{"formula": "gaseous Ga(iPr)3", "case": "name: triisopropylgallium", "xc": "binary-encounter-Bethe (BEB) theory on Hartree-Fock orbitals with an ωB97M-V threshold", "remark": "not checked against measurements", "peak electron-impact total ionization cross section (TICS) [Å²]": 28.0, "position of the maximum in the electron ionisation cross-section [eV]": 74}
{"formula": "gaseous GaO", "case": "name: gallium monoxide", "xc": "binary-encounter-Bethe (BEB) theory on Hartree-Fock orbitals with an ωB97M-V threshold", "remark": "not checked against measurements", "peak electron-impact total ionization cross section (TICS) [Å²]": 4.12, "position of the maximum in the electron ionisation cross-section [eV]": 86}